First-principles data

bare Ta(110) following chlorine adsorption, 3.3 × 10¹⁴ cm⁻² Cl added, 0.92 nm² cell
functional: r2SCAN+rVV10
remark: from a provisional projection
mean Cl-Ta ICOHP (added Cl bonded to 3 Ta): -2.39 eV
mean Cl-Ta bond order ICOBI (added Cl bonded to 3 Ta): 0.32